Computed values

According to HSE06-D3(BJ)//r²SCAN+rVV10, the reaction O-GaMe2* + O3 → O-GaMe(CH2-OOOH)* (oxidant's insertion; following O-H* + GaMe3 → O-GaMe2* + CH4; the grafted Ga is bonded to one O and one OH of the surface) on α-cristobalite SiO2(101) with 4.9 single silanols per nm² (1.63 nm² cell) (remark: not checked against measurements; an electron probably moves on adsorption; one determinant describes ozone poorly; the surface has already gained unpaired spins) has an activation barrier relative to the adsorbed state of 0.83 eV.